Calculated properties

crystal & space group & case & theory & remark & result \\
\hline
MgB$_{2}$C$_{2}$ & No. 58 & - & r2SCAN & - & vibrational free energy (50 K) 124 meV/atom; vibrational free energy (100 K) 123 meV/atom; vibrational free energy (200 K) 120 meV/atom; vibrational free energy (298 K) 113 meV/atom; vibrational free energy (600 K) 68 meV/atom; vibrational free energy (1000 K) -40 meV/atom \\
TiMo$_{2}$Se$_{4}$S$_{2}$ & No. 156 & - & r²SCAN+SOC & The undoped crystal's own electrons and holes change the coefficient by 10 μV/K or more up to 10²⁰ per cm³ at 300 K, up to 10²⁰ at 600 K and up to 10²¹ at 900 K, and the second set's often at heavier doping and lower temperature too. Those values, of which some even have their sign reversed, hang on the overlap, and on giving electrons and holes the same relaxation time. r2SCAN can close a real gap. HSE06 gives these bands a gap of 0.05 eV & undoped carriers of each sign (300 K) 2.7e+20 per cm³; undoped carriers of each sign (600 K) 3.8e+20 per cm³; undoped carriers of each sign (900 K) 5.6e+20 per cm³ \\
CsGa$_{3}$ & No. 119 & hole-type charge carriers & HSE06+SOC & - & Seebeck coefficient at 900 K (doping 1e+18 per cm³) 70 μV/K; Seebeck coefficient at 900 K (doping 1e+19 per cm³) 200 μV/K; Seebeck coefficient at 900 K (doping 1e+20 per cm³) 274 μV/K; Seebeck coefficient at 900 K (doping 1e+21 per cm³) 99 μV/K \\
Sr2InSbO6 & P21/c & - & r2SCAN & - & formation energy -2.42 eV/atom \\
CoMn$_{3}$O$_{8}$ & No. 186 & at T = 300 K & r²SCAN+U & - & cubic forces at classical thermal displacements percent of harmonic 12; four phonon percent of heat carrying phonons scattering 2; tunnelling percent of conductivity 1 \\
ZnCoTeO$_{6}$ & No. 163 & at T = 300 K & r²SCAN+U & - & cubic forces at classical thermal displacements percent of harmonic 14; four phonon percent of heat carrying phonons scattering 7; tunnelling percent of conductivity 5 \\
CuFeCr$_{4}$Se$_{8}$ & No. 216 & at T = 600 K & r2SCAN & - & cubic forces at classical thermal displacements percent of harmonic 26; four phonon percent of heat carrying phonons scattering 11; tunnelling percent of conductivity 5 \\
Na$_{4}$LiCe$_{3}$Se$_{8}$ & No. 166 & - & r²SCAN+rVV10 & - & vibrational free energy (50 K) 22 meV/atom; vibrational free energy (100 K) 17 meV/atom; vibrational free energy (200 K) -8 meV/atom; vibrational free energy (298 K) -44 meV/atom; vibrational free energy (600 K) -199 meV/atom; vibrational free energy (1000 K) -465 meV/atom \\